- RbEuI3 (Cmcm): r2SCAN+rVV10 absolute local spin moment on Eu including SOC 6.91 μ_B, total spin magnetic moment with spin-orbit coupling 6.98 μB per formula unit